SiO2(101) (α-cristobalite, 4.9 single silanols/nm²), band of the symmetric C-H stretch of CH3 bonded to O (2 modes per cell) at the reacting site after the step O-Hf(OMe)3* + H2S → O-Hf(OMe)2(SH)* + MeOH (earlier: Hf(OMe)4 monomer binds at O-H and loses OMe as MeOH), simulation cell of 1.6 nm² / DFT (PBEsol) (remark: the product may have lower forms) / average length of the stretching bonds 1.106 angstrom
bare W(110), band of the antisymmetric W-O stretch of O bonded to three W (2 modes per cell) at the reacting site after the step MoO2Cl2 → MoOCl2* + O*, 1.1 nm² cell / r2SCAN+rVV10 (remark: the product may have lower forms) / average length of the stretching bonds 2.070 angstrom / longitudinal interatomic force constant (Cartesian IFC) of the bond 7.1 eV/Å²
pristine Ir(111) slab, band of the C-C stretch of CH bonded to two C and Pt (the 2nd highest in wavenumber of 3 such; one mode per cell) at the reacting site after the step Pt(MeCp)Me3 → C9H15Pt* + H* (Pt(MeCp)Me3 dissociates at a C-H bond of the ring's methyl), simulation cell of 1.0 nm² / rev-vdW-DF2 (remark: the product may have lower forms) / average length of the stretching bonds 1.430 angstrom
hydroxylated (-111) face of monoclinic-phase HfO2 with singly coordinated OH at 2.3 nm⁻² and bridging OH at 2.3 nm⁻², band of the Hf-F stretch of F bonded to Hf and Mo (the higher in wavenumber of 2 such; 2 modes per cell) at the reacting site before the step O-MoF5* + H2O → O-MoF4(OH)* + HF (earlier: MoF6 binds at O-H and loses F as HF), simulation cell of 1.3 nm² / DFT (PBEsol) (remark: other bonds also changed, which the equation doesn't show) / average length of the stretching bonds 2.078 angstrom
bare InAs(110) surface, band of the In-N stretch of N bonded to two C and In (mixed with the skeletal bend at N bonded to two C and In; one mode per cell) at the reacting site after the step SiMe3(NMe2) → SiMe3* + NMe2*, simulation cell of 1.6 nm² / DFT (PBEsol) (remark: the product may have lower forms) / average length of the stretching bonds 2.087 angstrom
Si(111), with one OH on each top Si atom, band of the Si-O stretch of OH bonded to Si (mixed with the motion of the slab's own bonds; the lower in wavenumber of 2 such; 7 modes per cell) at the reacting site before the step O-H* + HfCl4 → O-HfCl3* + HCl, 1.2 nm² cell / r2SCAN+rVV10 (remark: an idealized termination) / average length of the stretching bonds 1.672 angstrom / longitudinal interatomic force constant (Cartesian IFC) of the bond 22.7 eV/Å²
amorphous InGaZnO4 with 6.9 OH per nm², band of the O-H stretch of OH bonded to Ga (one mode per cell) at the reacting site before the step O-H* + HfCl4 → O-HfCl3* + HCl, 1.2 nm² cell / DFT (PBEsol) (remark: one small patch, and a learned potential made the glass) / average length of the stretching bonds 0.971 angstrom
NH2/NH-terminated β-Si3N4(10-10) (4.5 NH2 nm⁻², 4.5 NH nm⁻²), band of the Si-N stretch of NH2 bonded to Si (mixed with the motion of the slab's own bonds; one mode per cell) at the reacting site after the step N-H* + SiMe3(NMe2) → N-SiMe3* + HNMe2, simulation cell of 1.3 nm² / DFT (PBEsol) (remark: the product may have lower forms) / average length of the stretching bonds 1.734 angstrom
bare Mo(110), band of the antisymmetric Mo-N stretch of N bonded to C and three Mo (the higher in wavenumber of 2 such; one mode per cell) at the reacting site after the step NMe2* → NMe* + CH3* (earlier: NMe2 is adsorbed alone), 1.1 nm² cell / rev-vdW-DF2 (remark: the product may have lower forms) / average length of the stretching bonds 2.103 angstrom
pristine Rh(111) slab, band of the C-C stretch of CH3 bonded to C (2 modes per cell) at the reacting site after the step ZnEt2 → ZnEt* + Et*, simulation cell of 1.0 nm² / r2SCAN+rVV10 (remark: the product may have lower forms) / average length of the stretching bonds 1.518 angstrom / longitudinal interatomic force constant (Cartesian IFC) of the bond 18.7 eV/Å²
pristine Ru(0001) slab, band of the C-C stretch of CH bonded to two C and Co (mixed with the bend of CH bonded to two C and Co; the higher in wavenumber of 2 such; 2 modes per cell) at the reacting site after the step CoCp(CO)2 → Co(C5H5)(CO)* + CO*, simulation cell of 1.0 nm² / r2SCAN+rVV10 (remark: the product may have lower forms) / average length of the stretching bonds 1.426 angstrom / longitudinal interatomic force constant (Cartesian IFC) of the bond 27.7 eV/Å² / relative weight of the specified vibration in the band 79 %